## Pd5HgIn4 [P4/mmm]
r2SCAN meta-GGA results
ΔE_f: -0.50 eV atom⁻¹

## AlBr2F [Cmc21]
r2SCAN meta-GGA results
average volume per atom: 34.8 Å^3/atom